{"compound": "ZrTiCu", "space_group": "P4/nmm", "method": "HISS", "calculated band-gap energy [eV]": 0.00}
{"compound": "Fr2AsOF5 (100)", "space_group": "I4mm", "system": "6.4 Å thin film", "method": "TASK", "electron affinity [eV]": 0.41}
{"compound": "In5As3Sb2 (100)", "space_group": "C2/m", "system": "9.3 Å thin film", "method": "DFT-LDA", "remark": "doubtful: it includes the strain energy of another functional's geometry", "surface energy [J m⁻²]": 0.67}
{"compound": "SrAl2Te4", "space_group": "P4/nbm", "method": "HSE06 hybrid DFT", "E_f [eV atom⁻¹]": -1.01}
{"compound": "Sr4RuGaO8", "space_group": "Cmmm", "system": "neutral Sr-site vacancy (site 1 of 2), 28-site supercell", "method": "r2SCAN meta-GGA", "remark": "not the ground state", "mean outward NN displacement Δr around the defect [Å]": 0.109, "maximum host-atom displacement Δr_max [Å]": 0.211}
{"compound": "GeBiTe3", "space_group": "P-31m", "method": "HSE06+D3(BJ)", "remark": "doubtful: it includes the strain energy of another functional's geometry", "E_f [eV atom⁻¹]": -0.15}
{"compound": "TiRu2IrCo4", "space_group": "C2/m", "method": "HSE12", "near-Fermi-level density of states (DOS, window half-width ≈ 0.4 eV) [states/eV per atom]": 0.608}
{"compound": "NbCoAl", "space_group": "I4mm", "method": "PBEsol+DMFT", "highest long-lived on-site d-electron moment in the paramagnetic (PM) phase [μ_B]": 0.336, "largest instantaneous d-shell moment m_inst [μ_B]": 1.744}
{"compound": "Mn2Fe4Ni (11-20)", "space_group": "R-3m", "system": "4.8 Å thin film", "method": "PET-OMat-S (machine-learned potential)", "surface energy [J m⁻²]": 2.55}
{"compound": "K6MnTe4", "space_group": "P63mc", "system": "neutral Te vacancy (7-fold site), 44-atom cell", "method": "r2SCAN meta-GGA", "maximum host-atom displacement Δr_max [Å]": 0.305}
{"compound": "tantalum digermanide", "space_group": "P3_212", "system": "Co-for-Ge substitution, 1 of 18 replaced", "method": "r2SCAN meta-GGA", "near-Fermi-level density of states (DOS, window half-width ≈ 0.4 eV) [states/eV per atom]": 0.312, "spin polarisation near the Fermi level [%]": -9.36, "total spin magnetic moment of the cell [μ_B]": 1.746, "maximum local spin moment [μ_B]": 1.716}
{"compound": "β′-Mg9Si5", "system": "Al-for-Si substitution (site 2 of 3), 1 of 10 replaced", "method": "DFT (PBEsol)", "ΔE_sub [eV]": 0.68}
{"compound": "Hf2Zr2C3", "space_group": "P-1", "method": "DFT (PBEsol)", "remark": "doubtful: it relaxed to a cell whose proportions differ from the given one's by over 8%", "wavenumber of the lowest-lying optical phonon at the Brillouin zone centre (negative if imaginary) [cm⁻¹]": 140.7}
{"compound": "CaPd2Au4 (101)", "space_group": "I4/mmm", "system": "12.7 Å thin film", "method": "DFT-LDA", "remark": "doubtful", "near-Fermi-level density of states (DOS, window half-width ≈ 0.2 eV) [states/eV per atom]": 0.336}
{"compound": "Sc5AsSe4", "space_group": "Immm", "method": "HSE06 hybrid DFT", "near-Fermi-level density of states (DOS, window half-width ≈ 0.4 eV) [states/eV per atom]": 0.449}
{"compound": "Au2InSn3", "space_group": "P-6m2", "system": "neutral Sn antisite on the In site, 36-site supercell", "method": "r2SCAN meta-GGA", "near-Fermi-level density of states (DOS, window half-width ≈ 0.4 eV) [states/eV per atom]": 0.412}
{"compound": "Ni3Cu7 (100)", "space_group": "C2/m", "system": "12.4 Å thin film", "method": "DFT-LDA", "near-Fermi-level density of states (DOS, window half-width ≈ 0.2 eV) [states/eV per atom]": 0.677}
{"compound": "Lu2ZrO5", "space_group": "Cmcm", "method": "HSE06 hybrid DFT", "a-axis lattice constant [Å]": 4.062, "unit cell dimension b [Å]": 10.96, "lattice parameter c [Å]": 10.77, "density ρ [g/cm^3]": 7.218, "average nearest-neighbor distance ⟨dNN⟩ [Å]": 2.102, "closest atom–atom distance [Å]": 2.016}
{"compound": "In5GaP4Sb2", "space_group": "C222", "system": "neutral In-site vacancy (site 1 of 3), 24-atom supercell, elemental reference states", "method": "MACE-MPA-0 (machine-learned potential)", "E_f [eV]": 1.48}
{"compound": "SrAgCrSe3", "space_group": "P2_1/m", "method": "PBEsol+DMFT", "highest long-lived on-site d-electron moment in the paramagnetic (PM) phase [μ_B]": 3.314, "largest instantaneous d-shell moment m_inst [μ_B]": 3.505}
{"compound": "LaNiO6I", "space_group": "P312", "method": "r2SCAN meta-GGA", "maximum local spin moment [μ_B]": 1.675}
{"compound": "CrGe", "space_group": "P6/mmm", "system": "(10-10) surface, 10.0 Å film", "method": "HSE06 hybrid DFT", "remark": "doubtful: it includes the strain energy of another functional's geometry", "surface energy [J m⁻²]": 1.86}
{"compound": "Ag5AuCu10", "space_group": "Immm", "method": "EAM (force field)", "volume [Å^3/atom]": 14.2}
{"compound": "GaSe", "space_group": "P-6m2", "system": "C substituting for Se (site 1 of 2), 1 in 16", "method": "optB86b-vdW", "remark": "doubtful: it includes the strain energy of another functional's geometry", "ΔE_sub [eV]": 3.87}
{"compound": "PbCO2Cl", "space_group": "C2/m", "method": "DD-RSH-CAM", "calculated maximum gap around the Fermi energy [eV]": 5.633, "calculated E_LUMO − E_HOMO [eV]": 5.633}
{"compound": "Ba2SiGeN4", "space_group": "I-4", "method": "r2SCAN50", "calculated band-gap energy [eV]": 6.34}
{"compound": "NaCrSe2 (11-20)", "space_group": "R3m", "system": "3.7 Å thin film", "method": "rMS-RPBEl", "WF [eV]": 4.04}
{"compound": "LaGa", "space_group": "Cmcm", "method": "r2SCAN meta-GGA", "E_f [eV atom⁻¹]": -0.64}
{"compound": "Hf3Zr2CN4", "space_group": "C2/m", "system": "W-for-Zr substitution, 1 of 6 replaced", "method": "DFT (PBEsol)", "ΔE_sub [eV]": 2.75}
{"compound": "Nb4Mn5Al", "space_group": "P4/mmm", "method": "MACE-MPA-0 (machine-learned potential)", "E_f [eV atom⁻¹]": -0.18}
{"compound": "Ag2Cu5Al5", "space_group": "P3m1", "method": "HSE06 hybrid DFT", "near-Fermi-level density of states (DOS, window half-width ≈ 0.4 eV) [states/eV per atom]": 0.264}
{"compound": "Au2AgIn2 (100)", "space_group": "Pmmn", "system": "9.2 Å thin film", "method": "DFT (PBEsol)", "calculated band-gap energy [eV]": 0.00}